{"formula": "hcp Ru (10-12)[1-210] symmetrical tilt grain boundary containing Al", "case": "dopant on Ru site, 1.46 dopant atoms/nm²", "xc": "r2SCAN", "nearest-neighbor Al-Ru distance (shortest) [Å]": 2.54, "net atomic charge of the Al solute from Bader analysis [e]": 2.12, "extra boundary-normal displacement of the grains compared with the clean boundary (positive = expansion) [Å]": -0.02}